Calculations on a C vacancy (V_{C}) in 3C-SiC (space group F-43m, #216) (3C polytype, charge +1, spin 1/2, about Cs symmetry, nucleus: Si with 4 C at 1.88 to 1.89 Å, 5.44 Å from the atom with the most spin, mean of 4 alike) with DD-PBE0 on HSE06 geometries (remark: the isotropic part lacks core polarization) yield an isotropic ²⁹Si hyperfine parameter A_iso of -9.77 MHz and a ²⁹Si anisotropic hyperfine parameter b (with A∥ = a + 2b) of -1.24 MHz. With transition-state theory on r2SCAN+rVV10, we obtain for the reaction C4H9* + NH3 → C4H10 + NH2* at a full inhibitor layer of butanethiol (bound by BuSH → C4H9* + S* + ½ H2; 2.7 per nm²) on bare (110) face of tungsten (A = 1.48 nm², P = 10 Pa) (remark: this method missed its lab check on layers' densities and losses; includes a rearrangement of the surface) an activation energy for reaction out of the adsorbed state from the Arrhenius equation at 250 °C of 0.95 eV, a log10 of the prefactor of the reaction from the adsorbed state in s⁻¹ at 250 °C of 13.8 and a log10 of the rate constant from the adsorbed state in s⁻¹ at 250 °C of 4.7. With HSE06 on r2SCAN geometries, we obtain for an O atom (neighbours Ga at 1.92 Å (which has 4 O), Ga at 1.92 Å (3 O), In at 2.39 Å (7 O), In at 2.44 Å (6 O); 3.07 Å from the defect) at an O vacancy (charge +1; the missing O was bonded to 2 In and 1 Ga; nearest metals Ga at 1.8 Å, In at 2.5 Å, In at 2.6 Å, Ga at 2.9 Å and In at 3.6 Å) in amorphous In-Ga oxide (In:Ga = 3:1) (remark: not checked against measurements; a learned potential made the glass; it may ionize in a larger cell; this form is never the stable one in HSE06) an A_iso(¹⁷O) of -45.5 MHz, an oxygen-17 principal hyperfine parameter A of smallest magnitude of -35.2 MHz, a principal ¹⁷O hyperfine coupling constant of intermediate magnitude of -35.5 MHz and a principal ¹⁷O HFCC (largest in magnitude) of -65.8 MHz. With scalar-relativistic Hartree-Fock, we obtain for a free pair of neutral lithium and lutetium atoms (lowest electronic state found, relative to the separated-atom limit) (remark: not checked against measurements) a potential energy of interaction with the atoms 0.125 Å apart of 9023.0 eV, a potential energy of interaction with the atoms 0.15 Å apart of 6458.3 eV, a potential energy of interaction with the atoms 0.2 Å apart of 3579.3 eV, a potential energy of interaction with the atoms 0.25 Å apart of 2158.9 eV, a potential energy of interaction with the atoms 0.3 Å apart of 1398.6 eV and a potential energy of interaction with the atoms 0.35 Å apart of 953.6 eV. With CCSD(T)//ωB97X-D3(BJ), we obtain for the gas-phase electron-impact dissociative ionization Sn(NH2)3 + e⁻ → NH2⁺ + Sn(NH2)2 + 2e⁻ (remark: not checked against measurements) a thermochemical reaction threshold ΔE(0 K) of 12.33 eV. With scalar-relativistic Hartree-Fock, we obtain for a free pair of neutral vanadium and copper atoms (lowest electronic state found, relative to the separated-atom limit) (remark: not checked against measurements) a potential energy of interaction with the atoms 1.1 Å apart of 49.30 eV, a potential energy of interaction with the atoms 1.2 Å apart of 32.40 eV, a potential energy of interaction with the atoms 1.3 Å apart of 21.84 eV, a potential energy of interaction with the atoms 1.4 Å apart of 15.04 eV, a potential energy of interaction with the atoms 1.5 Å apart of 10.55 eV and a potential energy of interaction with the atoms 1.6 Å apart of 7.423 eV. With LAK on r2SCAN geometries, we obtain for an O atom (bonded to 1 In, 1 Ga and 1 Zn; 3.50 Å from the defect) at an O vacancy holding two H (charge 0; as two H on metals; the missing O was bonded to 1 Ga and 2 Zn; nearest metals Zn at 1.7 Å, Ga at 2.2 Å, Zn at 2.6 Å, Zn at 3.3 Å and Ga at 3.7 Å) in a-InGaZnO4 (low density, 5.53 g/cc) (remark: such values missed their lab check; a learned potential made the glass; includes a lasting rearrangement of the glass) a ¹⁷O quadrupolar coupling constant C_Q of 4.47 MHz. With r2SCAN-D4//ωB97X-D3(BJ), we obtain for the gas-phase abstraction Ir(EtCp)(chd) + CH3 → Ir(cyclo[C(CHCH3)CHCHCHCH])(chd) + CH4 (chd: 1,3-cyclohexadiene) (remark: the same calculation in ωB97M-V missed its lab check on activation energies) a doublet TS enthalpy relative to isolated reactants (T = 298 K) of 21.0 kJ mol⁻¹. Calculations on the reaction Zr* + HfCl4(g) → [1 Hf in Zr's place]* + ZrCl4(g) at a top Zr atom (originally bonded to 6 O) on clean monoclinic ZrO2(-111) surface (A = 1.33 nm² per surface cell) with RPBE//r2SCAN+rVV10 (remark: not checked against measurements) yield a reaction energy of the conversion of -0.01 eV. With r2SCAN+rVV10, we obtain for Mo(NMe2)4 adsorbed on Ru(0001), with a quarter layer of O in hcp hollows (2×2) (undissociated, 0.99 molecules/nm²) (remark: not checked against measurements; partly dissociated, with a bond stretched by over 18%) an E_ad (negative values indicate attraction to the surface) of -3.40 eV. Calculations on the reaction O-AlMe2* + H2O → O-AlMe(OH)* + CH4 (co-reactant's ligand exchange; following O-H* + AlMe3 → O-AlMe2* + CH4; the grafted Al is bonded to one O and one OH of the surface) on (0001)-oriented α-Al2O3 with a hydroxylated surface, 15.3 bridge-bonded OH per nm² (lateral cell area of 1.37 nm²) with transition-state theory on HSE06-D3(BJ)//r2SCAN+rVV10 (remark: r2SCAN+rVV10 missed its lab check on barriers) yield a log10 k (s⁻¹) for barrier crossing from the adsorbed state, 300 °C of 6.9 and a log10 k (s⁻¹) for barrier crossing from the adsorbed state, 400 °C of 7.6. With r2SCAN ΔSCF on r2SCAN+rVV10 geometries, we obtain for a C atom (bonded to O and 2 C, and to O of the surface) of intact adsorbed hexafluoroacetylacetone (enol) on clean monoclinic HfO2(-111) surface (adsorbate coverage of 0.76 per nm²) (remark: not checked against measurements; at best metastable, as a reacted form is lower) a C 1s core-level shift (CLS) with respect to the C atom of the free Hhfac molecule that is bonded to O and 2 C and lies 1.31, 1.36 and 1.52 Å from its heavy neighbours of -0.09 eV, an initial-state part of the C 1s shift (relative to C bonded to O and 2 C in gaseous Hhfac, 1.31, 1.36 and 1.52 Å from its heavy neighbours) of 0.93 eV and a final-state (screening) part of the C 1s shift (relative to C bonded to O and 2 C in gaseous Hhfac, 1.31, 1.36 and 1.52 Å from its heavy neighbours) of -1.02 eV. With optB88-vdW//rev-vdW-DF2, we obtain for the reaction SiH3N(CH3)2* → N(CH3)2* + SiH3* on Si-terminated MnP-type RhSi(011) (axes b < a < c) (remark: not checked against measurements) a reaction energy for separately adsorbed reactants and products of -0.22 eV. With B2GP-PLYP-D3(BJ)//ωB97X-D3(BJ), we obtain for the gas-phase dissociative ionization e⁻ + Nb(NMe2)3 → Nb(NMe2)2 + NMe2⁺ + 2 e⁻ (remark: not checked against measurements; a ground state's spin is unsure; the ion is taken intact, though it has a lower isomer) a thermochemical reaction threshold ΔE(0 K) of 12.29 eV. With r2SCAN+rVV10, we obtain for the F adatom on Co(0001) with 1 ML of fcc-site H (1.19 adsorbates per nm²) (remark: not checked against measurements; at best metastable, as a reacted form is lower in r2SCAN+rVV10) an E_ad (negative values indicate attraction to the surface) of -3.33 eV and an E_ads (vs. ½ F2) of -2.46 eV. Calculations on the reaction Hf(N(CH3)2)3(NH2)* → Hf(N(CH3)2)2(NH2)* + N(CH3)2* on Hf/N-terminated HfN(100) with harmonic transition-state theory on rev-vdW-DF2 (remark: this method missed its lab check on barriers; the program warned about an electronic state) yield a log10 k_b (s⁻¹ per site, unit coverages) at 300 °C of 7.0.